LDA run on CdCl2 (Pnnm), (001) surface, 7.8 Å film finished: valence band maximum below the vacuum level = 7.90 eV